Computed values

DFT (LDA) gives a nanosheet of TiS2 in No. 194 (1-layer-thick film) an electron affinity of 6.2 eV.

PBE+D4 gives LaTe3 in Cmcm a density of states within about 0.2 eV of the Fermi level of 0.244 states/eV per atom.

revPBE predicts that substitutional In on the Zn site (site 1 of 2) in Mg2ZnO3 in No. 156 (1-in-6 replacement) has a computed widest gap near the Fermi level of 1.484 eV and a computed gap between filled and empty levels of 0.000 eV.

DFT (PBEsol) predicts that MgZn3S4(100) in No. 31 (5.7-Å-thick slab) has an ionization potential of 6.2 eV.

DFT (LDA) predicts that the (110) surface of Heusler Ru2TiSn in Fm-3m (8.8 Å film) (remark: doubtful: it includes the strain energy of another functional's geometry) has a surface energy of 2.4 J/m².

WC predicts that substitutional Mo on the Ta site in BTaO4 in No. 141 (1-in-6 replacement) has a net spin moment of the cell of 1 μB and a largest spin moment on one atom of 0.722 μB.

optB88-vdW predicts that substitutional Ag on the Zn site in ZnSiSb2 in No. 160 (1-in-7 replacement) (remark: doubtful: it includes the strain energy of another functional's geometry) has a substitution energy of 0.8 eV.

DFT (PBEsol) gives AuAsTe2(11-20) in No. 156 (9.4-Å-thick slab) (remark: doubtful) a density of states within about 0.2 eV of the Fermi level of 0.125 states/eV per atom.